1. non-crystalline SiO2 with an areal fluorine density of 4.1 atoms nm⁻², tricarbonyl(trimethylenemethane)ruthenium adsorbed, 1.45 nm² cell: r2SCAN+rVV10 (remark: not checked against measurements; one patch of a glass that a learned potential made; the slab has a lower form) molecular E_ads, negative for exothermic adsorption -0.70 eV